DFT results

| Crystal | System | Theory | Remark | Binding energy (positive if bound) relative to 3 separate atoms of interstitial H 7.0 Å into the 4H-SiC (Fermi level at the VBM of 4H-SiC) [eV] | Binding energy (positive if bound) relative to 3 separate atoms of interstitial H 7.0 Å into the 4H-SiC (Fermi level at mid-gap of 4H-SiC) [eV] | Binding energy (positive if bound) relative to 3 separate atoms of interstitial H 7.0 Å into the 4H-SiC (Fermi level at the CBM of 4H-SiC) [eV] |
|---|---|---|---|---|---|---|
| C vacancy with added 3 H near the interface of SiO2 on the polar faces of 4H-SiC | 4H-SiC(0001) Si-face/SiO₂, interface no. 1, 3.8 Å on the semiconductor side | r2SCAN | one site in one model; not checked against measurements | 2.76 | 7.64 | 3.58 |